Simulation summary

r2SCAN gives PbSi4C5 (Cm, no. 8) a direction-averaged hole mass mh (harmonic mean) of 0.609 m_e.

vdW-DF-C09 predicts that CoCr2Se4 (C2/m) (-1.5% biaxial strain in the (001) plane) has a calculated energy band gap of 0.00 eV.